LDA predicts that BeO in Fm-3m has an elastic constant C44 of 314.5 GPa and a ν_H of 0.230. Experimentally, BeO (P63mc) has a Poisson's ratio of 0.26 (ceramic).

PET-OMAD-S+D3(BJ) (machine-learned potential) predicts that ordered AgI2Br0.5Cl0.5 in #6 has a formation energy per atom of -0.45 eV/atom.

r²SCAN gives Nb6NiPt intermetallic in #200 an a-axis lattice constant of 5.125 Å, a crystal density of 10.01 g/cm^3 and a mean nearest-neighbour distance of 2.624 Å.

rev-vdW-DF2 predicts that the mercury chloride HgCl2 in #166 (on the lattice of CdCl2) has an elastic constant C33 of 31.85 GPa, an elastic constant C44 of 5.57 GPa and a ν_H of 0.378.

r²SCAN gives ordered Cu2ZrTe2.5S0.5 in #8 a calculated E_g of 0.27 eV.

HSE12s predicts that CeFeGa2 intermetallic in #63 (remark: doubtful: it relaxed to a cell whose proportions differ from the given one's by over 8%) has a calculated E_g of 0.00 eV.

EAM (force field) predicts that Ta2W3 in R-3m has a mean atomic volume of 16.6 A^3/atom.

HSE06 predicts that FeNi4Zn2Sn intermetallic in #123 (remark: not the ground state) has a net spin moment of 0.69 μB per atom.

MACE-MPA-0 (machine-learned potential) predicts that Cd4Mn6TeS3Se6 in Pm has a lowest ω_opt(Γ) (< 0 if imaginary) of 24.55 cm-1.

r²SCAN predicts that the platinum copper fluoride PtCuF4 in #71 has a net spin moment of 0.11 μB per atom.

G0W0+BSE predicts that B4BiAsSb2 in Amm2 has a median optical excitation energy of 4.705 eV.

MACE-MPA-0 (machine-learned potential) predicts that HfMo7 intermetallic in #123 has a bulk modulus K of 290 GPa.

HSE06 predicts that BaCa3Se4 in Imma has a mean atomic volume of 29.1 A^3/atom.

r²SCAN predicts that LuZr8 intermetallic in #191 has a formation energy per atom of -0.02 eV/atom.

PET-OMAD-S+D3(BJ) (machine-learned potential) gives AlGeS3 in #162 a shear modulus (VRH average) of 19.61 GPa, an E_VRH of 50.80 GPa, an elastic constant C11 of 156.9 GPa, an elastic constant C12 of 38.56 GPa, an elastic constant C13 of 7.37 GPa and an elastic constant C33 of 40.08 GPa.

LAK gives rhombohedral BaBiO3 in R-3 (remark: doubtful: it includes the strain energy of another functional's geometry) a formation energy per atom of -2.02 eV/atom.

r²SCAN gives Ta2Nb3Ti2 intermetallic in #166 (on the lattice of Ta2W3Ti2) a mean nearest-neighbour distance of 2.719 Å and an average distance from the Nb site to its 8 nearest neighbors of 2.780 Å.

PBEsol gives anatase-type O2Sn in #141 (on the lattice of ZrO2) (remark: doubtful) a harmonic average of the effective mass of holes over crystal directions of 4.860 m0.

mTASK gives Ta2NbMo3 intermetallic in #139 a DOS near E_F (about ±0.4 eV) of 0.683 states/eV per atom.

PBE0 predicts that Sr4GeSeBr2 in P2/m has an energy at which optical absorption first reaches 10 per micrometre of 2.037 eV, a reflectance at 589 nm of 23.41 %, a refractive index n (λ = 589 nm) of 2.756, an optical constant k at λ = 589 nm of 0.534, a refractive index n (λ = 193 nm) of 1.873 and an optical constant k at λ = 193 nm of 1.080.

MACE-MPA-0 (machine-learned potential) predicts that PdAg2S in Cmcm has a shear modulus (VRH average) of 12.89 GPa, an E_VRH of 36.48 GPa, a ν_H of 0.415, a longitudinal sound speed in the polycrystalline material of 3.276 km/s, a polycrystalline shear wave velocity of 1.251 km/s and a Debye temperature from elastic constants of 161.7 K.

LDA gives C20F18 in #5 a calculated E_g of 3.14 eV.

r2SCANh gives the radium bismuth oxide RaBi2O6 in #162 a calculated smallest valence-to-conduction band gap at the same k-point of 2.606 eV.

LDA (VWN) predicts that RuPt in P4/mmm (+1.12% shear strain between [001] and [100]) has a DOS near E_F (about ±0.2 eV) of 1.384 states/eV per atom and a Fermi velocity averaged over the Fermi surface of 4.710 10⁵ m/s.

LDA predicts that CNiO5 in #1 (spins parallel) has a mean atomic volume of 10.0 A^3/atom.

r²SCAN predicts that the zinc lanthanum gold telluride Zn2LaAuTe4 in #10 (remark: doubtful: the cell's symmetry or starting geometry may have kept it from a lower structure) has a DOS near E_F (about ±0.2 eV) of 0.097 states/eV per atom.

PBEsol predicts that BaCuFSe in #129 has a lowest ω_opt(Γ) (< 0 if imaginary) of 23.84 cm-1, a one-third of the trace of the high-frequency dielectric tensor of 6.349 and a n_avg (long-wavelength limit, mean over directions) of 2.520.

SevenNet-0 (machine-learned potential) gives Zr3TaV8 intermetallic in #160 a shear modulus (VRH average) of 14.94 GPa, an E_VRH of 43.47 GPa, an elastic constant C11 of 182.9 GPa, an elastic constant C12 of 151.5 GPa, an elastic constant C13 of 147.6 GPa and an elastic constant C33 of 176.3 GPa.

r2SCAN+rVV10 predicts that F2MnS6 in #12 (-3.6% biaxial strain in the (010) plane) has a largest local spin magnetic moment μ_spin of 4.526 Bohr magnetons, a strain energy per atom of 15.57 meV atom⁻¹ and a ⟨σ_∥⟩ (tension positive) of -3.748 GPa.

vdW-DF3-opt2 predicts that NbRuIr2 in P4/mmm has a formation energy per atom of -0.50 eV/atom.

r²SCAN gives the scandium rhodium antimonide ScRh5Sb in #123 a mean atomic volume of 16.3 A^3/atom.

PET-OMAD-S (machine-learned potential) predicts that HfNb2Si2C5 in R3m has a mean atomic volume of 12.9 A^3/atom.